Computed values

HISS run on N on O's site near the interface of amorphous HfO2 on amorphous In2O3, 5.5 Å into the amorphous In2O3 from interface 1 (remark: one site in one model; a metastable level in HSE06; includes a wider rearrangement of the stack; a lower state of another sort isn't counted; an unsure charge correction; the same calculation in HSE06 missed its lab check) finished: (+6/+5) charge transition level above the VBM of amorphous In2O3 = 1.65 eV